{"formula": "PdZr2Sb3", "sg": "P-4m2, tetragonal", "case": "+3% biaxial (001) strain at constant perpendicular cell length", "xc": "PET-OMat-S (machine-learned potential)", "lowest zone-center optical phonon frequency (negative if imaginary) [cm-1]": 61.27}
{"formula": "SiTe2", "sg": "Ibam, orthorhombic", "case": "+1.5% biaxial (001) strain at constant perpendicular cell length", "xc": "vdW-DF3-opt1", "lowest zone-center optical phonon frequency (negative if imaginary) [cm-1]": 43.81}
{"formula": "GaTi3C", "sg": "Pm-3m, cubic", "xc": "DFT (r2SCAN)", "atomic volume [Å^3/atom]": 14}
{"formula": "Co2Ni2GeTi", "sg": "P4mm", "xc": "DFT (r2SCAN)", "remark": "doubtful: it relaxed to a cell whose proportions differ from the given one's by over 8%", "DOS within ~0.2 eV of E_F [states/eV per atom]": 1.035, "stiffness matrix element C11 [GPa]": 175.2, "stiffness matrix element C12 [GPa]": 241.9, "stiffness matrix element C13 [GPa]": 171.8, "stiffness matrix element C33 [GPa]": 213.9, "stiffness matrix element C44 [GPa]": 71.30}
{"formula": "SnGeS4", "sg": "P2_1, monoclinic", "xc": "DFT (PBEsol)", "direction-averaged optical dielectric constant": 6.851, "mean long-wavelength refractive index": 2.617}
{"formula": "Co2Fe", "sg": "C2/c", "xc": "BLYP", "magnetic moment per atom [μB/atom]": 1.8}
{"formula": "In2SrI4", "sg": "C2/m, monoclinic", "case": "-2.4% biaxial (010) strain at constant perpendicular cell length", "xc": "DFT (r2SCAN)", "theoretical minimum direct band gap [eV]": 2.645}
{"formula": "TaLaBa2O6", "sg": "R-3, rhombohedral", "case": "(0001)-plane biaxial strain: -3%", "xc": "DFT (r2SCAN)", "static ε_r": 53, "lab value": "unstrained Ba(La0.5Ta0.5)O3 (alloy): static permittivity = 37 (ceramic, microwave)"}
{"formula": "Pb3BaO4", "sg": "I4mm, tetragonal", "xc": "DFT (r2SCAN)", "remark": "doubtful: it relaxed to a cell whose proportions differ from the given one's by over 8%", "E_f [eV/atom]": -1.6}
{"formula": "GeSi8C", "sg": "R3m, rhombohedral", "case": "(10-10)-plane biaxial strain: +1.5%", "xc": "DFT (PBEsol)", "remark": "without LO-TO splitting", "ω_max(Γ) [cm-1]": 707}
{"formula": "AlIrRuHf", "sg": "F-43m, cubic", "xc": "vdW-DF2", "lowest zone-center optical phonon frequency (negative if imaginary) [cm-1]": 152.8}
{"formula": "Sn2AuSb", "sg": "R-3m, rhombohedral", "xc": "DFT (r2SCAN)", "length of lattice vector a [Å]": 4.198, "c-axis length [Å]": 20.27, "crystal density [g/cm^3]": 8.953, "average nearest-neighbor distance ⟨d_NN⟩ [Å]": 2.909, "distance from gold to the closest atom in its first coordination shell [Å]": 2.861, "longest Au–X distance (X = first-shell neighbor) [Å]": 2.861}
{"formula": "AgCsAsCl6", "sg": "C2, monoclinic", "case": "+1% uniaxial deformation along [001]", "xc": "DFT (PBEsol)", "atomic volume [Å^3/atom]": 33}
{"formula": "Sr2MgZn", "sg": "P4/mmm", "case": "+1.12% shear strain between [100] and [001]", "xc": "hybrid DFT (HSE06)", "theoretical band gap [eV]": 0.0}
{"formula": "BiVSr3O8", "sg": "R3m, rhombohedral", "xc": "hybrid DFT (HSE06)", "theoretical minimum direct band gap [eV]": 3.485}
{"formula": "Ba3Hf2O7", "sg": "I4/mmm", "case": "+0.75% biaxial strain in the (100) plane", "xc": "DFT (PBEsol)", "lowest zone-center optical phonon frequency (negative if imaginary) [cm-1]": 60.25, "direction-averaged optical dielectric constant": 4.556, "mean long-wavelength refractive index": 2.135}